Calculated properties

Formula  Symmetry  Method  Magnetisation [T]  Spin polarisation at Fermi level [%]
monoclinic Zr₃TaMn₈  Cm, no. 8  r²SCAN  0.30  33